First-principles data

Task: estimate the vdW-DF2 result for KAlNb2O6 in P4/mmm.
Answer: average DOS within approximately ±0.2 eV of the Fermi level 0.210 states/eV per atom

Q: What does DFT-PBEsol give for CoPtTe2 in P-3m1?
A: The average DOS within approximately ±0.2 eV of the Fermi level is 0.763 states/eV per atom and the ⟨v_F⟩ is 4.033 10⁵ m/s.

Q: What does vdW-DF-cx give for PtCu2Al in Cmmm (on the lattice of NiCu2Al)?
A: The average DOS within approximately ±0.2 eV of the Fermi level is 0.349 states/eV per atom and the ⟨v_F⟩ is 7.135 10⁵ m/s.

Q: What does DFT-PBE give for fluorite hafnium(II) hydride?
A: The average DOS within approximately ±0.2 eV of the Fermi level is 0.414 states/eV per atom and the ⟨v_F⟩ is 2.792 10⁵ m/s.

Task: estimate the DFT-PBEsol result for NbMoN2 in P-3m1 (-1% uniaxial strain parallel to [0001]).
Answer: average DOS within approximately ±0.2 eV of the Fermi level 0.394 states/eV per atom

Task: estimate the vdW-DF-C09 result for ordered Sn0.25Ge0.75 in R3m ((0001) in-plane biaxial strain of -1%) (remark: doubtful: the k-mesh, or the interpolation on it, may be too coarse).
Answer: average DOS within approximately ±0.2 eV of the Fermi level 0.053 states/eV per atom

Task: estimate the DFT (r2SCAN) result for Mo3Ir in Pm-3n (+1.2% biaxial strain in the (001) plane).
Answer: average DOS within approximately ±0.2 eV of the Fermi level 1.127 states/eV per atom

Task: estimate the DFT-PBEsol result for ThIrPb in P-62m.
Answer: average DOS within approximately ±0.2 eV of the Fermi level 0.264 states/eV per atom

In the lab, Fe (Im-3m) shows an ordered moment of 2.18 μB (for Fe, spin moment, 3d plus 4s, neutron diffraction).
Task: estimate the DFT (r2SCAN) result for bcc Fe in Im-3m.
Answer: average DOS within approximately ±0.2 eV of the Fermi level 0.667 states/eV per atom, ⟨v_F⟩ 5.045 10⁵ m/s, spin polarization near the Fermi level -66.03 % and maximum atom-resolved spin moment 2.859 μ_B

Q: What does DFT (r2SCAN) give for In3Sb in Pmm2 (-3.6% biaxial strain in the (100) plane, other dimensions held) (remark: doubtful)?
A: The average DOS within approximately ±0.2 eV of the Fermi level is 0.415 states/eV per atom, the ⟨v_F⟩ is 8.217 10⁵ m/s and the elastic strain energy is 19.07 meV atom⁻¹.

Q: What does TPSS give for HfTaB2 in P4/mmm (in the HfTaC2 lattice)?
A: The average DOS within approximately ±0.2 eV of the Fermi level is 0.286 states/eV per atom and the ⟨v_F⟩ is 8.232 10⁵ m/s.

Q: What does rVV10 give for SnMoTe4 in P3m1?
A: The average DOS within approximately ±0.2 eV of the Fermi level is 0.656 states/eV per atom.

Task: estimate the DFT-PBE result for LiZrTa in P63/mmc.
Answer: average DOS within approximately ±0.2 eV of the Fermi level 1.455 states/eV per atom

Q: What does DFT-PBEsol give for Sr2RuTaO6 in P4/mmm (+0.75% uniaxial strain parallel to [110])?
A: The average DOS within approximately ±0.2 eV of the Fermi level is 0.269 states/eV per atom, the spin polarization near the Fermi level is -34.18 %, the maximum atom-resolved spin moment is 0.591 μ_B, the elastic strain energy is 0.428 meV atom⁻¹ and the uniaxial stress σ (positive in tension) is 1.573 GPa.

Q: What does DFT (r2SCAN) give for InC in Fm-3m (in the InN lattice)?
A: The average DOS within approximately ±0.2 eV of the Fermi level is 0.474 states/eV per atom, the ⟨v_F⟩ is 8.385 10⁵ m/s, the VRH shear modulus G is 80.45 GPa, the Young's modulus (Voigt–Reuss–Hill average) is 213.6 GPa, the C11 is 358.7 GPa and the C12 is 129.8 GPa.

Q: What does RPBE give for K2OsBr6 in Fm-3m (+2% uniaxial strain along [001])?
A: The average DOS within approximately ±0.2 eV of the Fermi level is 0.535 states/eV per atom, the spin polarization near the Fermi level is -98.81 % and the maximum atom-resolved spin moment is 1.315 μ_B.

Q: What does DFT (LDA) give for Hf2Si in R-3m?
A: The average DOS within approximately ±0.2 eV of the Fermi level is 0.369 states/eV per atom and the ⟨v_F⟩ is 3.100 10⁵ m/s.

Q: What does DFT-PBE give for InBNAs in R3m?
A: The average DOS within approximately ±0.2 eV of the Fermi level is 0.035 states/eV per atom.

Q: What does DFT-PBE give for NbWMo2 in P2/m ((001) in-plane biaxial strain of +1%)?
A: The average DOS within approximately ±0.2 eV of the Fermi level is 0.473 states/eV per atom, the ⟨v_F⟩ is 7.051 10⁵ m/s, the elastic strain energy is 3.825 meV atom⁻¹ and the average of the two in-plane principal stresses (tension taken as positive) is 3.721 GPa.

Task: estimate the DFT (LDA) result for FePt2NiSi2 in R-3m.
Answer: average DOS within approximately ±0.2 eV of the Fermi level 0.572 states/eV per atom, spin polarization near the Fermi level -39.78 % and maximum atom-resolved spin moment 2.764 μ_B

Task: estimate the DFT-PBEsol result for TaC (tantalum(IV) carbide) in P63/mmc.
Answer: average DOS within approximately ±0.2 eV of the Fermi level 0.418 states/eV per atom and ⟨v_F⟩ 6.528 10⁵ m/s

Q: What does DFT-PBE give for GeIn2S2Te2 in Imm2 (in the GeBi2S2Te2 lattice)?
A: The average DOS within approximately ±0.2 eV of the Fermi level is 0.361 states/eV per atom.

Task: estimate the DFT (r2SCAN) result for EuCu in Pm-3m (remark: doubtful).
Answer: average DOS within approximately ±0.2 eV of the Fermi level 1.191 states/eV per atom and spin polarization near the Fermi level 47.60 %

Task: estimate the SCAN result for LaPtNiSi2 in I4mm.
Answer: average DOS within approximately ±0.2 eV of the Fermi level 0.396 states/eV per atom

Task: estimate the AM05 result for HfNbPtSe6 in P3m1.
Answer: average DOS within approximately ±0.2 eV of the Fermi level 0.346 states/eV per atom

Task: estimate the DFT-PBEsol result for ScPt3B in Pm-3m (remark: doubtful: the average over energy may be far from the value at the Fermi level itself, and can even change the other way).
Answer: average DOS within approximately ±0.2 eV of the Fermi level 0.641 states/eV per atom

Task: estimate the DFT-PBEsol result for PbGeCSi in R3m.
Answer: average DOS within approximately ±0.2 eV of the Fermi level 0.371 states/eV per atom and ⟨v_F⟩ 9.182 10⁵ m/s

Task: estimate the vdW-DF-cx result for Ca2O in R-3m (on the lattice of Ca2N).
Answer: average DOS within approximately ±0.2 eV of the Fermi level 0.470 states/eV per atom and ⟨v_F⟩ 3.059 10⁵ m/s

Q: What does DFT-PBE give for Nb3W4Mo in Cmm2 ((001) in-plane biaxial strain of -2%)?
A: The average DOS within approximately ±0.2 eV of the Fermi level is 0.626 states/eV per atom, the elastic strain energy is 17.97 meV atom⁻¹ and the average of the two in-plane principal stresses (tension taken as positive) is -8.551 GPa.

Task: estimate the AM05 result for Fe2CoNi in P2/m ((100) in-plane biaxial strain of -2.4%).
Answer: average DOS within approximately ±0.2 eV of the Fermi level 1.019 states/eV per atom, spin polarization near the Fermi level -67.44 % and maximum atom-resolved spin moment 2.567 μ_B

Q: What does PBE+D3 give for Cu in Im-3m?
A: The average DOS within approximately ±0.2 eV of the Fermi level is 0.304 states/eV per atom, the ⟨v_F⟩ is 10.88 10⁵ m/s and the energy relative to fcc is 48.88 meV atom⁻¹.

Task: estimate the DFT (LDA) result for C54 titanium disilicide ((001) in-plane biaxial strain of +2.25%).
Answer: average DOS within approximately ±0.2 eV of the Fermi level 0.375 states/eV per atom